Computed values

Compound  System  Theory  Carbon-13 contact hyperfine coupling [MHz]  Anisotropic ¹³C HFC A_aniso (A∥ = A_iso + 2A_aniso) [MHz]  Voronoi spin population of the atom [electrons]
4H-silicon carbide  As-on-Si substitution next to a C monovacancy, 4H polytype, charge 0, spin 1/2, on the hexagonal site of Si and the quasi-cubic site of C, about Cs symmetry, nucleus: C with 4 Si at 1.87 to 1.91 Å, 4.8 Å from the atom with the most spin, mean of 2 alike  DD-PBE0 on HSE06 geometries  31.4  3.57  0.039